DFT results

| Compound | Case | Functional | Result |
|---|---|---|---|
| Al(N(CH3)2)2 adsorbed on Al/Co-terminated CoAl(110) | - | rev-vdW-DF2 | d_min(Al–Co), adsorbate Al to surface Co 2.40 Å; shortest Al(adsorbate)–Al(surface) bond length 2.61 Å; d_min(N–Al), adsorbate N to surface Al 2.25 Å; length of the Al–N bond in the adsorbed state 1.90 Å; length of the C–N bond in the adsorbed state 1.47 Å |
| Al(acac) adsorbed on Co(0001) | acac: acetylacetonate | rev-vdW-DF2 | d_min(Al–Co), adsorbate Al to surface Co 2.34 Å; maximum C–C bond distance in the adsorbate 1.49 Å; length of the Al–O bond in the adsorbed state 1.83 Å; length of the C–O bond in the adsorbed state 1.30 Å |